Computed values

Nb4Se3S5 [P3m1]; GFN1-xTB (tight binding) (remark: doubtful: it relaxed to a cell whose proportions differ from the given one's by over 8%); volume: 16.0 Å³/atom
PdNb2S6 [C2/m], at 2 GPa; r²SCAN+D3(BJ); volume: 18.4 Å³/atom